{"compound": "Ag2LiSbS4", "space_group": "I-4, no. 82", "system": "uniaxially strained by +1% along [110], zero transverse strain", "method": "DFT (PBEsol)", "remark": "without LO-TO splitting", "highest phonon wavenumber at q = 0 (without LO–TO splitting) [cm-1]": 359}
{"compound": "InAg2Ca", "space_group": "Fm-3m, no. 225", "method": "PET-OMAD-S (machine-learned potential)", "volume [Å³/atom]": 20.7}